Simulation summary

r2SCAN+rVV10 run on I41/amd GdVO4(100) on Immm Rb2PtS2(011) finished: separation work = 0.68 J m⁻², minimum atom–atom distance between film and substrate = 2.60 angstrom, interface dipole = 2.26 eV
r2SCAN+rVV10 run on orthorhombic PdF4(110) covered by cubic BAs(111)B finished: separation work = 4.61 J m⁻², minimum atom–atom distance between film and substrate = 1.29 angstrom, interface dipole = -3.93 eV
r2SCAN+rVV10 run on tetragonal RbAlF4(001) covered by cubic SrPd2(100) (remark: this method failed a lab check: work of separation) finished: separation work = 0.64 J m⁻²
r2SCAN+rVV10 run on trigonal MgI2(0001) covered by monoclinic Y2MoO6(010) finished: separation work = 0.25 J m⁻², minimum atom–atom distance between film and substrate = 3.24 angstrom, interface dipole = 0.31 eV
r2SCAN+rVV10 run on orthorhombic P(010) covered by cubic CaO(100) finished: separation work = 0.44 J m⁻², minimum atom–atom distance between film and substrate = 3.23 angstrom, interface dipole = -0.57 eV
r2SCAN+rVV10 run on tetragonal Pa(110) covered by cubic NiAl(110) finished: separation work = 3.23 J m⁻², minimum atom–atom distance between film and substrate = 2.66 angstrom, junction contact potential = 1.19 eV
r2SCAN+rVV10 run on cubic LaCd(100) covered by tetragonal ZrH2(101) finished: separation work = 1.76 J m⁻², minimum atom–atom distance between film and substrate = 2.42 angstrom, junction contact potential = 1.02 eV
r2SCAN+rVV10 run on tetragonal HfSiO4(100) covered by hexagonal Zr(10-11) (remark: this method failed a lab check: work of separation) finished: separation work = 1.71 J m⁻²
r2SCAN+rVV10 run on orthorhombic Ni2Si(001) covered by orthorhombic Hf3AlN(001) finished: separation work = 3.84 J m⁻², minimum atom–atom distance between film and substrate = 2.30 angstrom, junction contact potential = -0.56 eV
r2SCAN+rVV10 run on InSe(0001) [P63/mmc] covered by monoclinic ZrTe3(001) (remark: this method failed a lab check: work of separation) finished: separation work = 0.25 J m⁻²
r2SCAN+rVV10 run on 4H SiC(10-10) covered by orthorhombic Cu3Ge(100) (remark: this method failed a lab check: work of separation) finished: separation work = 2.57 J m⁻²
r2SCAN+rVV10 run on monoclinic Bi2Se3O10(110) covered by cubic Au(111) (remark: this method failed a lab check: work of separation) finished: separation work = 0.38 J m⁻²